Simulation summary

[r2SCAN+U] La2ZnMnO6 (C2/m): Pugh's ductility index (B/G) = 3.56, longitudinal sound velocity = 5.84 km/s, sound velocity v_T (shear mode) = 2.64 km/s, average sound speed v_avg = 2.97 km/s, T_Debye = 389 K, minimal lattice thermal conductivity (k_min) = 1.2 W m⁻¹ K⁻¹
[r2SCAN] Y5GeSe4 (Immm) (remark: metallic, and in good metals electrons carry most of the heat): Pugh's ductility index (B/G) = 1.69, longitudinal sound velocity = 4.99 km/s, sound velocity v_T (shear mode) = 2.87 km/s, average sound speed v_avg = 3.19 km/s, T_Debye = 328 K, minimal lattice thermal conductivity (k_min) = 0.71 W m⁻¹ K⁻¹
[r2SCAN+rVV10] PdRh2Te6 (C2/m) (remark: metallic, and in good metals electrons carry most of the heat): Pugh's ductility index (B/G) = 2.42, longitudinal sound velocity = 3.93 km/s, sound velocity v_T (shear mode) = 2.03 km/s, average sound speed v_avg = 2.27 km/s, T_Debye = 233 K, minimal lattice thermal conductivity (k_min) = 0.53 W m⁻¹ K⁻¹
[r2SCAN+rVV10] GeI2 (R-3m): Pugh's ductility index (B/G) = 1.82, longitudinal sound velocity = 2.48 km/s, sound velocity v_T (shear mode) = 1.40 km/s, average sound speed v_avg = 1.55 km/s, T_Debye = 141 K, minimal lattice thermal conductivity (k_min) = 0.27 W m⁻¹ K⁻¹